DFT results

With SevenNet-0 (machine-learned potential), we obtain for a neutral Na-on-Pd antisite in a sheet of Na2PdCl6 (36-atom cell, from the pure elements) (remark: doubtful) a formation energy of 1.26 eV.